Calculated properties

When NaInClI [P4/mmm] is calculated with PBE, the formation enthalpy is -1.07 eV per atom.